Computed values

IrF$_{3}$ (space group R-3c) by DFT (r2SCAN) => root mean square atomic displacement (Ir, ∥ c, 298 K) 0.071 Å, root-mean-square displacement of iridium perpendicular to the c axis at 298 K 0.074 Å, root mean square atomic displacement (F, ∥ c, 298 K) 0.113 Å, root-mean-square displacement of fluorine perpendicular to the c axis at 298 K 0.099 Å
Dy$_{2}$CoS$_{2}$O$_{14}$Te$_{2}$ (space group P-1) by r²SCAN+U => rms vibrational amplitude of Dy in the a direction at 298 K 0.084 Å, √⟨u_b²⟩ of Dy at 298 K 0.078 Å, root mean square atomic displacement (Dy, ∥ c, 298 K) 0.082 Å, rms vibrational amplitude of Co in the a direction at 298 K 0.083 Å, √⟨u_b²⟩ of Co at 298 K 0.087 Å, root mean square atomic displacement (Co, ∥ c, 298 K) 0.081 Å
GaV$_{3}$C (space group Cmcm) by DFT (r2SCAN) => rms vibrational amplitude of V in the a direction at 298 K 0.058 Å, √⟨u_b²⟩ of V at 298 K 0.069 Å, root mean square atomic displacement (V, ∥ c, 298 K) 0.066 Å, rms vibrational amplitude of Ga in the a direction at 298 K 0.073 Å, √⟨u_b²⟩ of Ga at 298 K 0.065 Å, root mean square atomic displacement (Ga, ∥ c, 298 K) 0.064 Å
InOCl (space group Pmmn) by r²SCAN+rVV10 => rms vibrational amplitude of Cl in the a direction at 298 K 0.098 Å, √⟨u_b²⟩ of Cl at 298 K 0.192 Å, root mean square atomic displacement (Cl, ∥ c, 298 K) 0.108 Å